{"formula": "CdZn3Se4", "sg": "R3m", "case": "+2.4% biaxial strain in the (11-20) plane", "xc": "r2SCAN", "cell volume per atom [Å³ per atom]": 24.9}